MgGeSb2 (Pna21) (-0.5% biaxial strain in the (001) plane) was studied in DFT (PBEsol), where its average volume per atom equals 31.0 Å^3/atom.
Within r2SCAN meta-GGA, Al₈As₇Sb (No. 6) (remark: doubtful) is found to have an electron band mass of 0.31 m_e.
Within vdW-DF2, CrFeI₄ (No. 8) is found to have a theoretical energy gap of 0.00 eV.
RuCo2PdSi8 (Pmmm) was studied in DFT (PBEsol), where its N(E) within ~0.4 eV of EF equals 0.319 states/eV per atom.